DFT results

We ran DFT-r2SCAN on the Al–H complex (Al_Zn–H_i) in zinc blende ZnSe (charge 0, atom: Se with 1 Al at 2.44 Å and 3 Zn at 2.46 to 2.48 Å, 2.4 Å from the defect) and found that its Se Bader charge q (ground state) is -1.02 e and its Se Bader charge variation ΔQ with respect to the perfect lattice is -0.22 e.